crystal, symmetry, system, method, calculated smallest direct gap [eV]
MgZnSe2, P-4m2, +0.5% biaxial strain in the (100) plane, HSE06@PBE, 2.595
CaSO4, F-43m, at 2 GPa, revPBE, 5.456